Simulation summary

Q: What does r²SCAN give for H<sub>2</sub>LiP<sub>3</sub> in Pc?
A: The net magnetization is 0.00 Bohr magnetons per atom.

Q: What does r2SCAN+rVV10 give for C<sub>3</sub>Hf<sub>4</sub>In<sub>2</sub>Sb<sub>2</sub> in P-3m1?
A: The net magnetization is 0.00 Bohr magnetons per atom.

Task: estimate the r2SCAN+rVV10 result for Ac<sub>3</sub>O<sub>3</sub>Tl in C2/m.
Answer: net magnetization 0.00 Bohr magnetons per atom

Task: estimate the GGA-PBEsol result for YZr2O5Cl in P21/c.
Answer: net magnetization 0.00 Bohr magnetons per atom

Q: What does r²SCAN give for Ge<sub>11</sub>O<sub>16</sub> in P1?
A: The net magnetization is 0.00 Bohr magnetons per atom.

Task: estimate the r²SCAN result for MgO<sub>4</sub>SiTl<sub>2</sub> in Pc.
Answer: net magnetization 0.00 Bohr magnetons per atom

Task: estimate the HSE result for Ca6SnO8 in Cmmm.
Answer: net magnetization 0.00 Bohr magnetons per atom

Q: What does r2SCAN+D4 give for Sb<sub>22</sub>Te<sub>3</sub> in R3?
A: The net magnetization is 0.00 Bohr magnetons per atom.

Task: estimate the r2SCAN+U result for Co<sub>15</sub>CrF<sub>16</sub>O<sub>24</sub>Te<sub>8</sub> in P1.
Answer: net magnetization 0.02 Bohr magnetons per atom

Q: What does r²SCAN give for Hf<sub>5</sub>N<sub>4</sub>Pb<sub>2</sub> in R-3m?
A: The net magnetization is 0.00 Bohr magnetons per atom.

Task: estimate the r²SCAN result for Al<sub>3</sub>HO<sub>5</sub> in P-1.
Answer: net magnetization 0.00 Bohr magnetons per atom

Task: estimate the r2SCAN+rVV10 result for RhTl in Pm-3m.
Answer: net magnetization 0.00 Bohr magnetons per atom

Task: estimate the r2SCAN+rVV10 result for NNaZn in I4/mmm.
Answer: net magnetization 0.00 Bohr magnetons per atom

Q: What does HSE give for NiHfO3 in R3c?
A: The net magnetization is 0.00 Bohr magnetons per atom.

Q: What does r²SCAN give for GaSbTi in P4/nmm (remark: the magnetic order is undecided)?
A: The net magnetization is 0.17 Bohr magnetons per atom.

Task: estimate the r²SCAN result for B<sub>16</sub>MgN<sub>16</sub> in P3m1.
Answer: net magnetization 0.00 Bohr magnetons per atom

Q: What does r2SCAN+rVV10 give for Ga<sub>6</sub>Mg<sub>4</sub>Se<sub>13</sub> in I-43m?
A: The net magnetization is 0.00 Bohr magnetons per atom.

Q: What does r²SCAN give for BCr<sub>3</sub>Si<sub>5</sub> in C2 (remark: the magnetic order is undecided)?
A: The net magnetization is 0.11 Bohr magnetons per atom.

Task: estimate the r²SCAN result for Ba<sub>4</sub>BiCaGa<sub>2</sub> in I4/mcm.
Answer: net magnetization 0.12 Bohr magnetons per atom

Q: What does r²SCAN give for Fe<sub>3</sub>InN in Pm-3m?
A: The net magnetization is 0.00 Bohr magnetons per atom.

Q: What does r²SCAN give for C<sub>2</sub>Cr<sub>3</sub>MoN<sub>2</sub> in Fmm2 (remark: the magnetic order is undecided)?
A: The net magnetization is 0.00 Bohr magnetons per atom.

Task: estimate the r2SCANh result for B<sub>8</sub>Cu<sub>16</sub>Ga<sub>6</sub>S<sub>32</sub>ZnZr in I-4.
Answer: net magnetization 0.00 Bohr magnetons per atom

Q: What does r2SCAN+rVV10 give for CsHf2Te3Se in P21/m?
A: The net magnetization is 0.00 Bohr magnetons per atom.

Q: What does r²SCAN give for BiRhS in P2<sub>1</sub>3?
A: The net magnetization is 0.00 Bohr magnetons per atom.